Relaxed structures from a DFT study of the ligand transfer F* + SiCl2(CH3)2 → Cl* + SiFCl(CH3)2, which hands Cl to a top Li atom (originally bonded to 5 F) on LiF(100)

They can include metastable forms and reference structures, such as a clean host or a free molecule. Learned potentials proposed many of the starting structures, and made any amorphous part.

A slab (C2Cl2F75H6Li75Si), relaxed in r2SCAN+rVV10 with the first 60 atoms held:
161
Lattice="11.5842 0 0 -5.4514 10.2214 0 0 0 27.5" pbc="T T F"
F 0 0 6
F 2.726 0.682 6
F 5.452 1.363 6
F 8.177 2.044 6
F -0.681 2.726 6
F 2.045 3.407 6
F 4.77 4.088 6
F 7.496 4.77 6
F -1.363 5.451 6
F 1.363 6.133 6
F 4.089 6.814 6
F 6.814 7.496 6
F -2.044 8.177 6
F 0.682 8.859 6
F 3.407 9.54 6
Li 7.155 0.34 6.057
Li 9.881 1.022 6.057
Li 1.022 1.703 6.057
Li 3.748 2.385 6.057
Li 6.473 3.066 6.057
Li 9.199 3.748 6.058
Li 0.341 4.429 6.057
Li 3.066 5.111 6.057
Li 5.792 5.792 6.057
Li -3.066 6.473 6.057
Li -0.341 7.155 6.058
Li 2.385 7.836 6.057
Li 5.111 8.518 6.057
Li -3.748 9.199 6.057
Li -1.022 9.881 6.058
Li 0 0 7.998
F 7.155 0.341 8.009
Li 2.725 0.681 7.998
F 9.881 1.022 8.008
Li 5.451 1.363 7.999
F 1.023 1.704 8.008
Li 8.177 2.044 7.998
F 3.748 2.385 8.009
Li -0.682 2.725 7.998
F 6.474 3.067 8.008
Li 2.044 3.407 7.998
F 9.2 3.748 8.008
Li 4.77 4.088 7.998
F 0.341 4.429 8.008
Li 7.495 4.77 7.998
F 3.067 5.111 8.009
Li -1.363 5.451 7.998
F 5.793 5.792 8.008
Li 1.363 6.133 7.998
F -3.066 6.474 8.008
Li 4.088 6.814 7.998
F -0.34 7.155 8.008
Li 6.814 7.495 7.998
F 2.385 7.837 8.009
Li -2.045 8.177 7.998
F 5.111 8.518 8.008
Li 0.681 8.858 7.998
F -3.747 9.199 8.008
Li 3.407 9.54 7.998
F -1.022 9.881 8.008
F 0 0 9.993
Li 7.155 0.342 9.991
F 2.725 0.68 9.993
Li 9.881 1.023 9.991
F 5.452 1.362 9.993
Li 1.024 1.705 9.993
F 8.178 2.044 9.992
Li 3.748 2.385 9.992
F -0.681 2.726 9.993
Li 6.474 3.066 9.993
F 2.045 3.408 9.994
Li 9.2 3.748 9.991
F 4.77 4.089 9.994
Li 0.342 4.43 9.993
F 7.496 4.771 9.993
Li 3.067 5.111 9.994
F -1.362 5.452 9.994
Li 5.792 5.792 9.993
F 1.364 6.133 9.994
Li -3.066 6.474 9.993
F 4.089 6.814 9.993
Li -0.34 7.154 9.993
F 6.814 7.496 9.994
Li 2.386 7.835 9.992
F -2.045 8.176 9.993
Li 5.112 8.517 9.992
F 0.682 8.858 9.993
Li -3.748 9.199 9.993
F 3.407 9.54 9.992
Li -1.023 9.88 9.993
Li 0.003 0.004 11.987
F 7.157 0.34 11.977
Li 2.725 0.682 11.989
F 9.88 1.022 11.978
Li 5.451 1.365 11.987
F 1.021 1.703 11.979
Li 8.177 2.047 11.987
F 3.746 2.382 11.975
Li -0.68 2.727 11.99
F 6.478 3.064 11.974
Li 2.047 3.409 11.993
F 9.201 3.748 11.978
Li 4.771 4.086 11.989
F 0.342 4.429 11.979
Li 7.495 4.77 11.991
F 3.068 5.114 11.983
Li -1.361 5.45 11.99
F 5.792 5.794 11.98
Li 1.367 6.129 11.993
F -3.065 6.473 11.979
Li 4.089 6.81 11.994
F -0.339 7.155 11.979
Li 6.814 7.493 11.992
F 2.388 7.84 11.978
Li -2.046 8.177 11.989
F 5.107 8.52 11.977
Li 0.678 8.86 11.986
F -3.75 9.198 11.98
Li 3.406 9.545 11.98
F -1.024 9.879 11.975
Li 7.151 0.348 13.923
Li 9.881 1.031 13.927
Li 1.025 1.705 13.934
Li 3.75 2.384 13.933
Li 6.473 3.066 13.932
Li 9.199 3.749 13.935
Li 0.343 4.425 13.933
Li 5.789 5.774 13.943
Li -3.064 6.469 13.931
Li -0.346 7.157 13.929
Li 2.386 7.855 13.911
Li 5.104 8.536 13.909
Li -3.745 9.202 13.929
Li -1.023 9.882 13.93
F 11.582 0 13.99
F 2.725 0.679 13.987
F 5.453 1.359 13.984
F 8.178 2.043 13.989
F -0.682 2.725 13.99
F 2.045 3.405 13.989
F 4.775 4.079 13.961
F 7.498 4.77 13.989
Li 3.081 5.096 13.956
F -1.36 5.451 13.991
F 1.365 6.131 13.988
F 4.088 6.826 14.001
F 6.813 7.494 13.984
F -2.045 8.176 13.991
F 0.682 8.86 13.985
F 3.406 9.545 14.001
H 2.043 6.994 15.999
H 5.735 7.777 16.02
H 2.233 8.644 16.64
C 2.273 7.581 16.89
H 5.106 9.182 16.911
C 5.375 8.126 16.988
Cl 4.299 5.137 17.117
Si 3.934 7.123 17.57
H 1.495 7.374 17.626
H 6.2 8.037 17.696
Cl 3.849 7.283 19.624

A slab (C2Cl2F75H6Li75Si), relaxed in r2SCAN+rVV10 with the first 60 atoms held:
161
Lattice="11.5842 0 0 -5.4514 10.2214 0 0 0 27.5" pbc="T T F"
F 0 0 6
F 2.726 0.682 6
F 5.452 1.363 6
F 8.177 2.044 6
F -0.681 2.726 6
F 2.045 3.407 6
F 4.77 4.088 6
F 7.496 4.77 6
F -1.363 5.451 6
F 1.363 6.133 6
F 4.089 6.814 6
F 6.814 7.496 6
F -2.044 8.177 6
F 0.682 8.859 6
F 3.407 9.54 6
Li 7.155 0.34 6.057
Li 9.881 1.022 6.057
Li 1.022 1.703 6.057
Li 3.748 2.385 6.057
Li 6.473 3.066 6.057
Li 9.199 3.748 6.058
Li 0.341 4.429 6.057
Li 3.066 5.111 6.057
Li 5.792 5.792 6.057
Li -3.066 6.473 6.057
Li -0.341 7.155 6.058
Li 2.385 7.836 6.057
Li 5.111 8.518 6.057
Li -3.748 9.199 6.057
Li -1.022 9.881 6.058
Li 0 0 7.998
F 7.155 0.341 8.009
Li 2.725 0.681 7.998
F 9.881 1.022 8.008
Li 5.451 1.363 7.999
F 1.023 1.704 8.008
Li 8.177 2.044 7.998
F 3.748 2.385 8.009
Li -0.682 2.725 7.998
F 6.474 3.067 8.008
Li 2.044 3.407 7.998
F 9.2 3.748 8.008
Li 4.77 4.088 7.998
F 0.341 4.429 8.008
Li 7.495 4.77 7.998
F 3.067 5.111 8.009
Li -1.363 5.451 7.998
F 5.793 5.792 8.008
Li 1.363 6.133 7.998
F -3.066 6.474 8.008
Li 4.088 6.814 7.998
F -0.34 7.155 8.008
Li 6.814 7.495 7.998
F 2.385 7.837 8.009
Li -2.045 8.177 7.998
F 5.111 8.518 8.008
Li 0.681 8.858 7.998
F -3.747 9.199 8.008
Li 3.407 9.54 7.998
F -1.022 9.881 8.008
F -0.001 0 9.994
Li 7.156 0.34 9.993
F 2.726 0.681 9.992
Li 9.881 1.022 9.996
F 5.451 1.363 9.992
Li 1.021 1.704 9.993
F 8.178 2.044 9.994
Li 3.747 2.386 9.991
F -0.682 2.726 9.994
Li 6.475 3.067 9.992
F 2.044 3.408 9.993
Li 9.201 3.747 9.994
F 4.77 4.089 9.992
Li 0.341 4.429 9.995
F 7.498 4.769 9.993
Li 3.066 5.112 9.993
F -1.362 5.451 9.995
Li 5.792 5.793 9.993
F 1.363 6.133 9.995
Li -3.066 6.473 9.993
F 4.088 6.815 9.994
Li -0.34 7.154 9.993
F 6.815 7.495 9.993
Li 2.385 7.837 9.996
F -2.043 8.176 9.992
Li 5.11 8.518 9.995
F 0.682 8.858 9.994
Li -3.749 9.199 9.993
F 3.407 9.54 9.995
Li -1.022 9.879 9.992
Li 11.582 0 11.992
F 7.152 0.342 11.975
Li 2.722 0.681 11.985
F 9.878 1.025 11.985
Li 5.448 1.365 11.982
F 1.024 1.706 11.976
Li 8.183 2.044 11.99
F 3.748 2.385 11.976
Li -0.682 2.722 11.994
F 6.475 3.066 11.977
Li 2.043 3.409 11.987
F 9.199 3.747 11.982
Li 4.769 4.092 11.984
F 0.34 4.429 11.981
Li 7.497 4.772 11.987
F 3.065 5.108 11.976
Li -1.361 5.451 11.991
F 5.796 5.79 11.975
Li 1.366 6.136 11.995
F -3.065 6.473 11.98
Li 4.087 6.818 11.992
F -0.34 7.155 11.981
Li 6.812 7.497 11.99
F 2.382 7.838 11.987
Li -2.044 8.175 11.987
F 5.111 8.518 11.979
Li 0.684 8.852 11.989
F -3.744 9.197 11.975
Li 3.411 9.538 11.995
F -1.022 9.88 11.975
Li 7.145 0.332 13.897
Li 1.023 1.702 13.926
Li 3.744 2.387 13.923
Li 6.466 3.076 13.916
Li 9.203 3.749 13.933
Li 0.343 4.429 13.933
Li 3.068 5.112 13.926
Li 5.79 5.797 13.927
Li -3.068 6.474 13.929
Li -0.338 7.153 13.934
Li 5.111 8.518 13.945
Li -3.749 9.198 13.926
Li -1.032 9.883 13.913
F 2.729 0.682 13.988
Li 9.891 1.015 13.968
F 5.448 1.365 13.981
F 8.171 2.048 14.004
F -0.68 2.726 13.995
F 2.046 3.406 13.99
F 4.771 4.087 13.989
F 7.495 4.769 13.992
F -1.363 5.452 13.994
F 1.363 6.129 13.992
F 4.099 6.805 13.965
F 6.817 7.494 13.989
Li 2.391 7.834 13.975
F -2.044 8.178 13.991
F 0.672 8.866 14
F 3.397 9.55 13.986
F -5.438 10.219 13.965
H 7.428 1.21 16.068
H 0.819 10.125 16.392
C 7.047 0.53 16.833
Cl 2.846 7.793 16.805
Cl 10.23 0.286 16.941
Si 2.963 9.722 17.537
H 6.592 1.139 17.618
C 2.967 9.613 19.383
H 3.787 8.988 19.735
H 2.028 9.181 19.736
H 8.528 0.386 19.819

A slab (C2Cl2F75H6Li75Si), relaxed in r2SCAN+rVV10 with the first 60 atoms held:
161
Lattice="11.5842 0 0 -5.4514 10.2214 0 0 0 27.5" pbc="T T F"
F 0 0 6
F 2.726 0.682 6
F 5.452 1.363 6
F 8.177 2.044 6
F -0.681 2.726 6
F 2.045 3.407 6
F 4.77 4.088 6
F 7.496 4.77 6
F -1.363 5.451 6
F 1.363 6.133 6
F 4.089 6.814 6
F 6.814 7.496 6
F -2.044 8.177 6
F 0.682 8.859 6
F 3.407 9.54 6
Li 7.155 0.34 6.057
Li 9.881 1.022 6.057
Li 1.022 1.703 6.057
Li 3.748 2.385 6.057
Li 6.473 3.066 6.057
Li 9.199 3.748 6.057
Li 0.341 4.429 6.057
Li 3.066 5.111 6.057
Li 5.792 5.792 6.057
Li -3.066 6.473 6.057
Li -0.341 7.155 6.058
Li 2.385 7.836 6.057
Li 5.111 8.518 6.057
Li -3.748 9.199 6.057
Li -1.022 9.881 6.057
Li 0 0 7.998
F 7.155 0.341 8.009
Li 2.725 0.681 7.998
F 9.881 1.022 8.008
Li 5.451 1.363 7.999
F 1.023 1.704 8.008
Li 8.177 2.044 7.998
F 3.748 2.385 8.009
Li -0.682 2.725 7.998
F 6.474 3.067 8.008
Li 2.044 3.407 7.998
F 9.2 3.748 8.008
Li 4.77 4.088 7.998
F 0.341 4.429 8.008
Li 7.495 4.77 7.998
F 3.067 5.111 8.009
Li -1.363 5.451 7.998
F 5.793 5.792 8.008
Li 1.363 6.133 7.998
F -3.066 6.474 8.008
Li 4.088 6.814 7.998
F -0.34 7.155 8.008
Li 6.814 7.495 7.998
F 2.385 7.837 8.009
Li -2.045 8.177 7.998
F 5.111 8.518 8.008
Li 0.681 8.858 7.998
F -3.747 9.199 8.008
Li 3.407 9.54 7.998
F -1.022 9.881 8.008
F 0 0 9.992
Li 7.155 0.342 9.992
F 2.726 0.682 9.993
Li 9.881 1.022 9.992
F 5.452 1.363 9.994
Li 1.024 1.704 9.993
F 8.177 2.044 9.994
Li 3.749 2.387 9.996
F -0.681 2.725 9.993
Li 6.473 3.068 9.996
F 2.045 3.408 9.995
Li 9.199 3.748 9.994
F 4.77 4.089 9.996
Li 0.341 4.429 9.992
F 7.495 4.77 9.995
Li 3.068 5.11 9.997
F -1.363 5.451 9.992
Li 5.792 5.791 9.997
F 1.364 6.133 9.994
Li -3.066 6.473 9.993
F 4.089 6.813 9.995
Li -0.341 7.155 9.992
F 6.814 7.495 9.994
Li 2.386 7.835 9.992
F -2.044 8.178 9.992
Li 5.111 8.516 9.993
F 0.682 8.86 9.993
Li -3.747 9.199 9.993
F 3.407 9.54 9.993
Li -1.023 9.882 9.992
Li 0.003 0.001 11.984
F 7.156 0.339 11.98
Li 2.727 0.684 11.989
F 9.88 1.019 11.98
Li 5.451 1.367 11.991
F 1.021 1.702 11.977
Li 8.176 2.046 11.989
F 3.747 2.383 11.98
Li -0.68 2.726 11.987
F 6.475 3.064 11.98
Li 2.047 3.411 11.993
F 9.201 3.746 11.976
Li 4.769 4.094 12
F 0.339 4.428 11.975
Li 7.492 4.771 11.993
F 3.066 5.113 11.987
Li -1.363 5.451 11.986
F 5.792 5.794 11.987
Li 1.365 6.128 11.988
F -3.063 6.474 11.976
Li 4.091 6.805 11.996
F -0.342 7.158 11.974
Li 6.816 7.49 11.989
F 2.386 7.839 11.975
Li -2.045 8.177 11.986
F 5.11 8.519 11.976
Li 0.679 8.86 11.984
F -3.746 9.202 11.976
Li 3.407 9.539 11.985
F -1.021 9.882 11.978
Li 7.154 0.343 13.927
Li 9.881 1.023 13.928
Li 1.022 1.705 13.927
Li 3.748 2.39 13.936
Li 6.472 3.07 13.937
Li 9.202 3.748 13.922
Li 0.341 4.432 13.927
Li -3.066 6.473 13.929
Li -0.345 7.152 13.92
Li 2.367 7.829 13.907
Li 5.129 8.519 13.903
Li -3.744 9.199 13.926
Li -1.022 9.882 13.927
F 11.582 0 13.995
F 2.725 0.68 13.993
F 5.453 1.36 13.994
F 8.178 2.04 13.993
F -0.683 2.725 13.99
F 2.034 3.401 13.984
F 4.772 4.082 13.978
F 7.508 4.767 13.982
Li 3.064 5.106 13.976
F -1.362 5.452 13.988
Li 5.797 5.787 13.977
F 1.352 6.14 13.972
F 4.086 6.827 14.008
F 6.821 7.507 13.975
F -2.041 8.178 13.99
F 0.682 8.859 13.991
F 3.408 9.533 14.001
H 3.783 8.12 16.144
Cl 2.822 4.968 16.789
Cl 6.056 5.739 16.798
C 3.821 7.972 17.223
Si 4.23 6.221 17.628
H 2.851 8.247 17.642
H 4.577 8.643 17.636
C 4.309 5.858 19.439
H 4.554 4.811 19.615
H 3.346 6.071 19.909
H 5.072 6.476 19.917

A slab (ClF74Li75), relaxed in r2SCAN+rVV10 with the first 60 atoms held:
150
Lattice="11.5842 0 0 -5.4514 10.2214 0 0 0 27.5" pbc="T T F"
F 0 0 6
F 2.726 0.682 6
F 5.452 1.363 6
F 8.177 2.044 6
F -0.681 2.726 6
F 2.045 3.407 6
F 4.77 4.088 6
F 7.496 4.77 6
F -1.363 5.451 6
F 1.363 6.133 6
F 4.089 6.814 6
F 6.814 7.496 6
F -2.044 8.177 6
F 0.682 8.859 6
F 3.407 9.54 6
Li 7.155 0.34 6.057
Li 9.881 1.022 6.057
Li 1.022 1.703 6.057
Li 3.748 2.385 6.057
Li 6.473 3.066 6.057
Li 9.199 3.748 6.058
Li 0.341 4.429 6.057
Li 3.066 5.111 6.057
Li 5.792 5.792 6.057
Li -3.066 6.473 6.057
Li -0.341 7.155 6.058
Li 2.385 7.836 6.057
Li 5.111 8.518 6.057
Li -3.748 9.199 6.057
Li -1.022 9.881 6.058
Li 0 0 7.998
F 7.155 0.341 8.009
Li 2.725 0.681 7.998
F 9.881 1.022 8.008
Li 5.451 1.363 7.999
F 1.023 1.704 8.008
Li 8.177 2.044 7.998
F 3.748 2.385 8.009
Li -0.682 2.725 7.998
F 6.474 3.067 8.008
Li 2.044 3.407 7.998
F 9.2 3.748 8.008
Li 4.77 4.088 7.998
F 0.341 4.429 8.008
Li 7.495 4.77 7.998
F 3.067 5.111 8.009
Li -1.363 5.451 7.998
F 5.793 5.792 8.008
Li 1.363 6.133 7.998
F -3.066 6.474 8.008
Li 4.088 6.814 7.998
F -0.34 7.155 8.008
Li 6.814 7.495 7.998
F 2.385 7.837 8.009
Li -2.045 8.177 7.998
F 5.111 8.518 8.008
Li 0.681 8.858 7.998
F -3.747 9.199 8.008
Li 3.407 9.54 7.998
F -1.022 9.881 8.008
F 1.349 6.138 9.947
F 11.581 0.002 10.002
Li 7.151 0.346 9.997
F 2.724 0.678 10.001
Li 9.883 1.021 9.988
F 5.451 1.357 10.001
Li 1.033 1.709 10.007
F 8.183 2.044 9.997
Li 3.746 2.394 10.006
F -0.678 2.733 10.001
Li 6.472 3.074 10.006
F 2.037 3.405 9.988
Li 9.194 3.755 10.004
F 4.776 4.081 9.986
Li 0.345 4.411 9.977
F 7.508 4.772 10
Li 3.094 5.097 9.975
F -1.352 5.453 10.005
Li 5.788 5.793 10.009
Li -3.076 6.467 10.005
F 4.083 6.821 9.982
Li -0.354 7.161 9.976
F 6.818 7.497 10
Li 2.403 7.846 9.978
F -2.043 8.174 10.002
Li 5.11 8.5 10.009
F 0.676 8.855 9.995
Li -3.764 9.199 9.998
F 3.404 9.54 9.996
Li -1.025 9.889 9.996
Li 1.413 6.116 11.789
F 3.034 5.125 11.899
F 7.152 0.322 11.991
Li 2.713 0.697 11.993
F 9.882 1.024 11.971
Li 5.452 1.378 11.997
F 1.021 1.725 12.006
Li 8.177 2.052 11.991
F 3.736 2.377 11.986
Li -0.683 2.7 11.97
F 6.501 3.054 11.977
F 9.232 3.76 12.004
Li 4.761 4.139 12.023
F 0.373 4.462 12.026
Li 7.465 4.783 12.025
Li -1.344 5.451 12.001
F 5.796 5.792 11.96
F -3.041 6.477 12.01
F -0.308 7.135 12.011
Li 6.768 7.46 12.025
F 2.342 7.824 11.982
Li -2.091 8.199 11.964
F 5.09 8.509 12.003
Li 0.677 8.853 11.98
F -3.763 9.203 11.985
Li 3.426 9.552 11.965
F -1.024 9.862 11.997
Li 6.125 10.206 12.005
Li 2.094 3.466 12.054
Li 4.081 6.739 12.058
Li 7.163 0.392 13.945
Li 9.887 1.009 13.943
Li 3.757 2.399 13.944
F 4.83 3.993 13.901
Li 0.267 4.221 13.935
Li -0.543 7.283 13.908
Li 2.484 8.047 13.898
Li -1.062 9.926 13.948
F 2.716 0.707 13.992
F 5.462 1.304 13.987
Li 1.031 1.671 13.965
F 8.174 2.049 13.984
F -0.707 2.682 13.996
Li 6.481 3.063 13.972
Li 9.179 3.714 13.961
F 7.585 4.778 14.01
F -1.176 5.498 14.039
Li -3.105 6.494 13.958
F 3.867 6.838 13.956
F 6.801 7.485 14.002
F -2.099 8.213 13.992
Li 5.107 8.463 14
F 0.702 8.712 14.023
Li -3.79 9.204 13.954
F 3.412 9.603 13.98
F 6.132 10.213 13.993
F 2.015 3.5 14.081
Li 5.956 5.755 14.433
Li 3.604 5.081 14.73
Cl 4.96 5.54 16.514

A slab (C2Cl2F75H6Li75Si), relaxed in r2SCAN+rVV10 with the first 60 atoms held:
161
Lattice="11.5842 0 0 -5.4514 10.2214 0 0 0 27.5" pbc="T T F"
F 0 0 6
F 2.726 0.682 6
F 5.452 1.363 6
F 8.177 2.044 6
F -0.681 2.726 6
F 2.045 3.407 6
F 4.77 4.088 6
F 7.496 4.77 6
F -1.363 5.451 6
F 1.363 6.133 6
F 4.089 6.814 6
F 6.814 7.496 6
F -2.044 8.177 6
F 0.682 8.859 6
F 3.407 9.54 6
Li 7.155 0.34 6.057
Li 9.881 1.022 6.057
Li 1.022 1.703 6.057
Li 3.748 2.385 6.057
Li 6.473 3.066 6.057
Li 9.199 3.748 6.058
Li 0.341 4.429 6.057
Li 3.066 5.111 6.057
Li 5.792 5.792 6.057
Li -3.066 6.473 6.057
Li -0.341 7.155 6.058
Li 2.385 7.836 6.057
Li 5.111 8.518 6.057
Li -3.748 9.199 6.057
Li -1.022 9.881 6.058
Li 0 0 7.998
F 7.155 0.341 8.009
Li 2.725 0.681 7.998
F 9.881 1.022 8.008
Li 5.451 1.363 7.999
F 1.023 1.704 8.008
Li 8.177 2.044 7.998
F 3.748 2.385 8.009
Li -0.682 2.725 7.998
F 6.474 3.067 8.008
Li 2.044 3.407 7.998
F 9.2 3.748 8.008
Li 4.77 4.088 7.998
F 0.341 4.429 8.008
Li 7.495 4.77 7.998
F 3.067 5.111 8.009
Li -1.363 5.451 7.998
F 5.793 5.792 8.008
Li 1.363 6.133 7.998
F -3.066 6.474 8.008
Li 4.088 6.814 7.998
F -0.34 7.155 8.008
Li 6.814 7.495 7.998
F 2.385 7.837 8.009
Li -2.045 8.177 7.998
F 5.111 8.518 8.008
Li 0.681 8.858 7.998
F -3.747 9.199 8.008
Li 3.407 9.54 7.998
F -1.022 9.881 8.008
Li 7.154 0.341 9.994
F 2.731 0.688 9.996
Li 9.883 1.022 9.99
F 5.448 1.373 10
Li 1.02 1.705 9.996
F 8.17 2.048 9.995
Li 3.742 2.376 9.992
F -0.68 2.726 9.988
Li 6.484 3.062 9.992
F 2.055 3.41 10.001
Li 9.2 3.75 10
F 4.77 4.089 9.987
Li 0.34 4.427 9.996
F 7.486 4.769 10.001
Li 3.057 5.116 9.992
F -1.364 5.452 9.988
Li 5.799 5.801 9.993
F 1.371 6.129 9.995
Li -3.064 6.472 9.995
F 4.092 6.804 10.001
Li -0.343 7.153 9.992
F 6.81 7.489 9.996
Li 2.387 7.837 9.994
F -2.047 8.179 9.986
Li 5.11 8.518 9.994
F 0.681 8.86 9.986
Li -3.747 9.199 9.992
F 3.408 9.538 9.986
Li -1.021 9.879 9.994
F -5.448 10.219 9.986
Li 4.768 4.091 11.88
Li 0.001 0.002 11.982
F 7.157 0.339 11.963
Li 2.72 0.674 11.989
F 9.882 1.016 11.962
Li 5.449 1.359 12.011
F 1.026 1.695 11.966
Li 8.194 2.049 11.992
F 3.764 2.41 12.03
Li -0.691 2.732 11.99
F 6.443 3.084 12.022
Li 2.041 3.406 12.014
F 9.198 3.745 11.973
F 0.344 4.435 11.966
Li 7.512 4.769 12.02
F 3.095 5.095 12.03
Li -1.366 5.441 11.991
F 5.777 5.769 12.027
Li 1.355 6.135 11.989
F -3.068 6.483 11.969
Li 4.088 6.816 12.015
F -0.34 7.158 11.964
Li 6.819 7.503 11.991
F 2.382 7.837 11.967
Li -2.043 8.175 11.983
F 5.116 8.52 11.97
Li 0.681 8.856 11.977
F -3.748 9.198 11.972
Li 3.408 9.542 11.978
F -1.028 9.878 11.969
Li 7.154 0.316 13.914
Li 9.881 1.032 13.918
Li 0.986 1.703 13.925
Li 0.314 4.413 13.931
Li -3.026 6.469 13.924
Li -0.337 7.151 13.925
Li 2.386 7.859 13.924
Li 5.096 8.551 13.927
Li -3.75 9.199 13.932
Li -1.009 9.848 13.925
F 11.574 0.003 13.978
F 2.707 0.649 13.992
F 5.462 1.302 13.962
F 8.186 2.015 13.97
Li 3.667 2.262 14.015
F -0.682 2.712 13.952
Li 6.596 3.005 13.963
F 1.991 3.391 13.96
F 7.538 4.796 13.96
Li 2.945 5.178 14.019
F -1.339 5.467 13.963
Li 5.864 5.92 14
F 1.344 6.149 13.987
F 4.078 6.875 13.961
F 6.832 7.528 13.996
F -2.034 8.173 13.981
F 0.688 8.846 13.975
F 3.401 9.554 13.982
Li 9.231 3.762 14.065
Cl 4.78 4.083 15.092
F 9.194 3.693 16.112
H 6.527 2.037 16.416
H 7.964 1.054 16.785
H 6.651 5.118 17.008
C 7.324 1.863 17.143
Si 8.311 3.393 17.427
C 7.357 4.915 17.816
H 8.024 5.771 17.935
H 6.86 1.54 18.077
H 6.789 4.794 18.74
Cl 9.697 3.031 18.903

A slab (C2Cl2F75H6Li75Si), relaxed in r2SCAN+rVV10 with the first 60 atoms held:
161
Lattice="11.5842 0 0 -5.4514 10.2214 0 0 0 27.5" pbc="T T F"
F 0 0 6
F 2.726 0.682 6
F 5.452 1.363 6
F 8.177 2.044 6
F -0.681 2.726 6
F 2.045 3.407 6
F 4.77 4.088 6
F 7.496 4.77 6
F -1.363 5.451 6
F 1.363 6.133 6
F 4.089 6.814 6
F 6.814 7.496 6
F -2.044 8.177 6
F 0.682 8.859 6
F 3.407 9.54 6
Li 7.155 0.34 6.057
Li 9.881 1.022 6.057
Li 1.022 1.703 6.057
Li 3.748 2.385 6.057
Li 6.473 3.066 6.057
Li 9.199 3.748 6.058
Li 0.341 4.429 6.057
Li 3.066 5.111 6.057
Li 5.792 5.792 6.057
Li -3.066 6.473 6.057
Li -0.341 7.155 6.058
Li 2.385 7.836 6.057
Li 5.111 8.518 6.057
Li -3.748 9.199 6.057
Li -1.022 9.881 6.058
Li 0 0 7.998
F 7.155 0.341 8.009
Li 2.725 0.681 7.998
F 9.881 1.022 8.008
Li 5.451 1.363 7.999
F 1.023 1.704 8.008
Li 8.177 2.044 7.998
F 3.748 2.385 8.009
Li -0.682 2.725 7.998
F 6.474 3.067 8.008
Li 2.044 3.407 7.998
F 9.2 3.748 8.008
Li 4.77 4.088 7.998
F 0.341 4.429 8.008
Li 7.495 4.77 7.998
F 3.067 5.111 8.009
Li -1.363 5.451 7.998
F 5.793 5.792 8.008
Li 1.363 6.133 7.998
F -3.066 6.474 8.008
Li 4.088 6.814 7.998
F -0.34 7.155 8.008
Li 6.814 7.495 7.998
F 2.385 7.837 8.009
Li -2.045 8.177 7.998
F 5.111 8.518 8.008
Li 0.681 8.858 7.998
F -3.747 9.199 8.008
Li 3.407 9.54 7.998
F -1.022 9.881 8.008
Li 7.15 0.341 9.995
F 2.731 0.689 9.999
Li 9.883 1.022 9.99
F 5.447 1.373 10.003
Li 1.023 1.705 9.995
F 8.171 2.048 9.994
Li 3.745 2.376 9.996
F -0.678 2.727 9.986
Li 6.481 3.061 9.998
F 2.055 3.409 10.004
Li 9.198 3.75 9.995
F 4.769 4.089 9.991
Li 0.34 4.427 9.995
F 7.486 4.768 10
Li 3.059 5.114 9.996
F -1.364 5.453 9.987
Li 5.797 5.798 9.994
F 1.369 6.128 9.996
Li -3.067 6.471 9.996
F 4.091 6.804 10
Li -0.344 7.156 9.99
F 6.811 7.489 9.996
Li 2.386 7.838 9.993
F -2.047 8.18 9.989
Li 5.11 8.518 9.993
F 0.678 8.858 9.987
Li -3.746 9.2 9.992
F 3.408 9.537 9.985
Li -1.019 9.885 9.999
F -5.446 10.219 9.984
Li 4.779 4.08 11.895
Li 0.001 0.001 11.979
F 7.154 0.334 11.96
Li 2.726 0.677 11.993
F 9.891 1.016 11.953
Li 5.462 1.378 12.034
F 1.025 1.697 11.969
Li 8.173 2.045 11.984
F 3.764 2.409 12.039
Li -0.685 2.723 11.978
F 6.446 3.084 12.027
Li 2.044 3.405 12.017
F 9.204 3.749 11.963
F 0.337 4.435 11.968
Li 7.491 4.754 12.021
F 3.092 5.095 12.031
Li -1.366 5.45 11.982
F 5.776 5.77 12.025
Li 1.354 6.136 11.985
F -3.068 6.481 11.97
Li 4.085 6.817 12.008
F -0.345 7.156 11.967
Li 6.819 7.504 11.984
F 2.378 7.834 11.963
Li -2.043 8.179 11.984
F 5.119 8.519 11.965
Li 0.679 8.86 11.979
F -3.746 9.199 11.973
Li 3.408 9.544 11.975
F -1.027 9.881 11.977
Li 7.163 0.32 13.918
Li 9.879 1.021 13.918
Li 0.986 1.704 13.927
F 8.22 2.006 13.919
Li 9.216 3.744 13.93
Li 0.313 4.414 13.928
Li -3.038 6.475 13.917
Li -0.34 7.154 13.926
Li 2.385 7.865 13.919
Li 5.094 8.55 13.921
Li -3.748 9.202 13.934
Li -1.002 9.853 13.934
F 11.576 0.004 13.977
F 2.709 0.651 13.999
F 5.471 1.307 13.99
Li 3.678 2.263 14.026
F -0.696 2.723 13.97
F 1.979 3.39 13.961
F 7.551 4.794 13.963
Li 2.933 5.188 14.007
F -1.354 5.452 13.987
Li 5.859 5.915 13.981
F 1.333 6.149 13.987
F 4.074 6.881 13.953
F 6.829 7.525 13.997
F -2.036 8.169 13.986
F 0.687 8.844 13.975
F 3.403 9.549 13.968
Li 6.645 2.986 14.177
Cl 4.741 4.123 15.098
F 7.568 3.054 16.33
H 6.79 6.035 16.515
H -3.029 5.901 16.65
C 7.609 5.736 17.17
Si 7.446 3.964 17.65
H 5.044 3.69 17.942
H 7.596 6.374 18.056
C 5.92 3.493 18.561
H 5.939 2.431 18.814
Cl 9.093 3.452 18.782
H 5.833 4.06 19.49
